DFT results

r²SCAN run on cubic Ba2SiGeO6 (space group Fm-3m, cubic) finished: volume = 11.4 Å³/atom
PET-OMat-S (machine-learned potential) run on orthorhombic In2Ag3Pd3Pt3Si (space group Cmm2, orthorhombic) finished: bulk modulus = 123 GPa
TM run on cubic perovskite FeSrO3, +4.5% uniaxial strain along [001] finished: volume = 11.4 Å³/atom
r²SCAN run on L1₂-ordered AgPt3, +2.4% biaxial strain in the (001) plane finished: density = 18.20 g/cm³, mean distance to the nearest neighbour = 2.792 Å, shortest distance from Ag to its first shell of neighbours = 2.792 Å, longest distance from Ag to its first shell of neighbours = 2.874 Å, strain normal to the (001) plane = -3.499 %